Simulation summary

Task: estimate the PBE0-D3(BJ)//ωB97X-D3(BJ) result for dissociative electron ionisation of isolated W(CO)₄(PH₃) (products: W(CO)₃(PH₃), CO⁺, 2 e⁻) (remark: not checked against measurements).
Answer: thermochemical onset at 0 K 16.05 eV

Q: What does r2SCAN meta-GGA give for B on Si's site next to N on O's site in α-quartz SiO2 in P3221 (charge +1, C1 symmetry, local vibrational mode: the 2nd highest of 3) (remark: may lie within the host's longitudinal optical band)?
A: The fractional contribution of the defect's boron atom to the kinetic energy of the mode is 0.29, the kinetic energy distribution (KED) fraction for the more strongly contributing of 2 O atoms located 1.33 Å from the defect B is 0.27, the proportion of the vibrational mode's kinetic energy carried by an O neighbour 1.33 Å away from the B of the defect (lesser share of 2 such neighbours) is 0.24, the fractional contribution of the defect's nitrogen atom to the kinetic energy of the mode is 0.06, the squared amplitude of the normalised mass-weighted eigenvector on one O atom at a distance of 1.34 Å from the defect N is 0.04 and the inclination to the c axis of the motion of the boron atom in the defect is 20 degrees.